Computed values

| compound | space group | method | main peak position of the TDDFT energy-loss function [eV] |
|---|---|---|---|
| Np | Pnma, orthorhombic | time-dependent r2SCAN | 35.5 |